Calculated properties

Task: estimate the DFT-LDA result for a (110) film of CoGaGe (about 10 Å thick (on the ordered crystal's own axes), with Fe for the outermost Co).
Answer: vacuum work function 4.86 eV

Q: What does r²SCAN+SOC give for an Al2AuCaPt(100) slab in P4/nmm (d_slab = 4.3 Å)?
A: The vacuum work function is 3.25 eV.

Task: estimate the HSE12s result for a Nb3Pd(010) slab in Cmmm (d_slab = 8.7 Å).
Answer: vacuum work function 4.26 eV

Q: What does BLYP give for an Ag2Au5(110) slab in C2/c (d_slab = 9.3 Å)?
A: The vacuum work function is 4.51 eV.

Task: estimate the r2SCAN meta-GGA result for a (110) film of Zr2TaFe (about 9 Å thick, with Ru for the outermost Fe).
Answer: vacuum work function 4.06 eV

Q: What does DFT (PBEsol) give for an Al2Au4CuMg(10-10) slab in R-3m (d_slab = 3.9 Å)?
A: The vacuum work function is 4.29 eV.

Q: What does DFT-LDA give for a Ba4SrZn5(110) slab in P4/mmm (d_slab = 11.2 Å)?
A: The vacuum work function is 1.53 eV.

Task: estimate the HISS result for a Mg4Sn3Zn(110) slab in P4/mmm (d_slab = 6.8 Å).
Answer: vacuum work function 4.02 eV

Task: estimate the r2SCAN meta-GGA result for a face-centered cubic zirconium(110) slab (d_slab = 4.7 Å).
Answer: vacuum work function 3.20 eV
When Zr (P63/mmc) is measured, the work function is 4 eV.

Q: What does DFT (PBEsol) give for an O12Ti6W(11-20) slab in R-3 (d_slab = 9.0 Å)?
A: The vacuum work function is 3.67 eV.

Task: estimate the DFT (PBEsol) result for a RhTa(001) slab in P2/m (d_slab = 18.1 Å).
Answer: vacuum work function 4.67 eV

Q: What does BEEF-vdW give for a Rh3Ta(0001) slab in P63/mmc (d_slab = 19.9 Å)?
A: The vacuum work function is 5.13 eV.

Task: estimate the DFT (PBEsol) result for an As3In4P(11-20) slab in R-3m (d_slab = 9.9 Å).
Answer: vacuum work function 4.61 eV

Task: estimate the SOGGA result for a La2NiSn4(010) slab in Amm2 (d_slab = 11.3 Å).
Answer: vacuum work function 3.68 eV

Task: estimate the HSE06 hybrid DFT result for an Al3Ca3IrSi2(10-10) slab in P-62m (d_slab = 11.8 Å).
Answer: vacuum work function 2.93 eV

Task: estimate the r2SCAN meta-GGA result for a (10-10) thin film of Pt2RuSc3 (t_film ≈ 12 Å, surface ∥ parent {211}_cubic, outermost Pt → Cu).
Answer: vacuum work function 3.45 eV